First-principles data

AlTe [Fm-3m]
functional: r²SCAN-L
DOS near EF (about ±0.4 eV): 0.430 states/eV per atom

Hf2PdCu [P4/mmm]
functional: PET-MAD-S 1.6 (machine-learned potential)
bulk modulus B0: 136 GPa

tetragonal Mg5Ag4Cu [P4/mmm, #123], indium incorporated on the silver sublattice (In_Ag) (8-fold site), site fraction 1/16
functional: r²SCAN+rVV10
remark: doubtful: it includes the strain energy of another functional's geometry
energy of substitution: 0.25 eV

trigonal RuNi [P3m1, #156], (11-20) face, film thickness 5.3 Å
functional: HISS
net magnetization: 1.28 Bohr magnetons per atom